Within r2SCAN+rVV10, La₄SiAsTe₂ in P2/m, no. 10 is found to have a mean energy of the filled arsenic 4s states measured from the Fermi level of -10.43 eV, a 4p-projected electron count per As site in the occupied bands of 3.8, a mean energy of the filled arsenic 4p states measured from the Fermi level of -2.43 eV, a 5s-projected electron count per Te site in the occupied bands of 1.6, a mean energy of the filled tellurium 5s states measured from the Fermi level of -11.75 eV and a 5p-projected electron count per Te site in the occupied bands of 4.4.